DFT results

XeCl2 (Ibam) was studied in DFT-r2SCAN, where its magnetic moment equals 0.00 μB per atom. Sn2GaTlTe6 (P1) was studied in r2SCAN+rVV10, where its magnetic moment equals 0.00 μB per atom. Within DFT-r2SCAN, YAsSe (P4/nmm) is found to have a magnetic moment of 0.00 μB per atom. Within DFT-HSE06, CuAlSn2P4 (I-42m) is found to have a magnetic moment of 0.00 μB per atom. AlBe2F7 (R-3) was studied in r2SCAN+rVV10, where its magnetic moment equals 0.00 μB per atom. Within DFT-r2SCAN, HgLi6 (R-3) is found to have a magnetic moment of 0.00 μB per atom. Within DFT-r2SCAN, SnBrF (Ama2) is found to have a magnetic moment of 0.00 μB per atom. ZnHBr (P212121) was studied in r2SCAN+rVV10, where its magnetic moment equals 0.00 μB per atom. BeNiAs (F-43m) was studied in DFT-r2SCAN, where its magnetic moment equals 0.00 μB per atom. SiF2 (C2/m) was studied in r2SCAN+rVV10, where its magnetic moment equals 0.00 μB per atom. PbICl (P-62m) was studied in r2SCAN+rVV10, where its magnetic moment equals 0.00 μB per atom. AgOCN (P21/m) was studied in rev-vdW-DF2, where its magnetic moment equals 0.00 μB per atom.